DFT results

Crystal & Symmetry & Functional & Result \\
\hline
CaAgP & P4/nmm & r2SCAN & r2SCAN gap without the coupling 0.52 eV \\
Bi2SnF8 & C2/m & r2SCAN & field gradient Vzz (Bi) 12.3 ×10²¹ V/m²; field gradient's asymmetry (Bi) 0.52; quadrupole coupling size (Bi) 125 MHz; highest NQR line (Bi) 20.4 MHz; field gradient Vzz (Sn) 7.82 ×10²¹ V/m²; field gradient's asymmetry (Sn) 0.34 \\
SrRh$_{2}$InGe & P4/nmm & r2SCAN & volume 20.1 Å³/atom \\
κ-Zr$_{9}$Mo$_{4}$B & - & r2SCAN & nearest neighbours (Zr–B) 2.56 Å; nearest neighbours (Mo–Mo) 2.70 Å; nearest neighbours (Zr–Mo) 2.91 Å \\
Sn(SO$_{3}$)$_{2}$ & P2$_{1}$/c & r2SCAN & electron effective mass 0.82 m_e \\
TaFeRhIr & I$\bar{4}$m2 & r2SCAN & nearest neighbours (Fe–Rh) 2.70 Å; nearest neighbours (Ta–Ir) 2.70 Å; nearest neighbours (Ta–Rh) 2.70 Å \\
BaHfAs$_{2}$ & P6$_{3}$/mmc & r2SCAN+rVV10 & elastic constant (C11) 111 GPa; elastic constant (C12) 44.7 GPa; elastic constant (C13) 50.1 GPa; elastic constant (C33) 137 GPa; elastic constant (C44) 56.5 GPa \\
Ba3Mg3Sn8 & Immm & r2SCAN & permittivity at 633 nm (ε1) 5.9; permittivity at 633 nm (ε2) 16 \\